Simulation summary

vdW-DF gives the CaLaInGa(110) surface [F4̄3m] (10.7 Å film) (remark: doubtful) a density of states within about 0.2 eV of the Fermi energy of 0.735 states/eV per atom.
DFT-HSE06 gives nickel replacing copper in BaCu₂Si [R3̄m] (1 in 16) a density of states within about 0.4 eV of the Fermi energy of 0.321 states/eV per atom.